Computed values

- SrNb2O6 (Pbam): r²SCAN shifted to the HSE06 gap refractive index n (λ → ∞) 2.13, high-frequency dielectric constant ε_∞ 4.52, refractive index at 589 nm 2.19, birefringence Δn at long wavelengths 0.143, 589 nm birefringence 0.169, V-number 26
- Ra₂CuAmO₆ (I4/mmm, no. 139): r²SCAN shifted to the HSE06 gap refractive index n (λ → ∞) 2.61, high-frequency dielectric constant ε_∞ 6.80, refractive index at 589 nm 3.07, birefringence Δn at long wavelengths 0.602, 589 nm birefringence 1.355, E_onset (direct absorption, α = 1/μm) 1.80 eV
- Cs₄SeF₂ (Cmcm, no. 63): r²SCAN+rVV10 shifted to the HSE06 gap refractive index n (λ → ∞) 1.81, high-frequency dielectric constant ε_∞ 3.28, refractive index at 589 nm 1.88, birefringence Δn at long wavelengths 0.025, 589 nm birefringence 0.038, V-number 14
- Fr2NaSbBr6 (Fm-3m): r²SCAN+rVV10 shifted to the HSE06 gap refractive index n (λ → ∞) 1.99, high-frequency dielectric constant ε_∞ 3.98, refractive index at 589 nm 2.09, V-number 12, E_onset (direct absorption, α = 1/μm) 3.41 eV, theoretical absorption onset relative to the band gap 0.24 eV